- (001)-oriented orthorhombic RbSrCl3 surface [Pnma], film 15.2 angstroms in thickness: PBEsol conduction band minimum below the vacuum level 2.0 eV